Simulation summary

r2SCAN meta-GGA predicts that a (010) slab of CuInY4 (#11) (10.4 Å thick film) has a γ_surf of 1.18 J/m2.

DFT (PBEsol) predicts that a (010) slab of Ag2AlMn2S6 (#12) (15.2 Å thick film) has a γ_surf of 0.56 J/m2.

TM gives a (100) slab of TlSe-type GaInTe2 (8.3 Å thick film) (remark: doubtful: it includes the strain energy of another functional's geometry) a γ_surf of 0.26 J/m2.

SOGGA predicts that a (100) slab of CoNiRu (#12) (20.9 Å thick film) (remark: doubtful: it includes the strain energy of another functional's geometry) has a γ_surf of 2.80 J/m2.

r2SCAN meta-GGA gives a (100) slab of Cd2S4SeZn3 (#44) (3.9 Å thick film) a γ_surf of 0.38 J/m2.

HSE06 hybrid DFT gives a (110) slab of Ga2LaY (#123) (20.5 Å thick film) (remark: doubtful: it includes the strain energy of another functional's geometry) a γ_surf of 0.99 J/m2.

MACE-MPA-0 (machine-learned potential) predicts that the (010) surface of TaW3 (Immm) (9.0 Å film) has a γ_surf of 3.16 J/m2.

DFT (PBEsol) predicts that a (110) slab of BiCu3Se4 (#31) (10.4 Å thick film) has a γ_surf of 0.32 J/m2.

DFT (PBEsol) predicts that a (11-20) slab of Al2AsGa2P3 (#156) (5.8 Å thick film) has a γ_surf of 0.84 J/m2.

HSE06 hybrid DFT predicts that a (10-11) slab of AgAu (#164) (9.6 Å thick film) (remark: doubtful: it includes the strain energy of another functional's geometry) has a γ_surf of 0.86 J/m2.

r2SCAN meta-GGA predicts that a (100) slab of AgNbSe3 (#63) (3.5 Å thick film) has a γ_surf of 0.45 J/m2.

HSEsol predicts that a (100) slab of ClCuI (#2) (12.0 Å thick film) (remark: doubtful: it includes the strain energy of another functional's geometry) has a γ_surf of 0.35 J/m2.